Computed values

La3SiN (Pm-3m), face: (1 0 0), rich: Si | r2SCAN | surface formation energy of the most stable termination of the (100) facet at the upper limit of the silicon chemical potential 0.67 J/m2 | work function of the most stable (100) termination in the Si-rich limit 2.27 eV